Computed values

compound, functional, remark, "log10 of the forward rate constant in s⁻¹ at 200 °C, per site at unit coverages", "log10 of the forward rate constant in s⁻¹ at 300 °C, per site at unit coverages", "log10 of the forward rate constant in s⁻¹ at 400 °C, per site at unit coverages", "log10 of the reverse rate coefficient in s⁻¹ per surface site at 300 °C, for unit coverages of the reacting species"
MoO₂Cl₂* + Al* → MoO₂Cl* + AlCl* step on the (321) surface of Mo, harmonic transition-state theory on RPBE//rev-vdW-DF2, "the barrier may be too low, as DFT didn't follow the whole path", 8.9, 9.7, 10.3, 7.3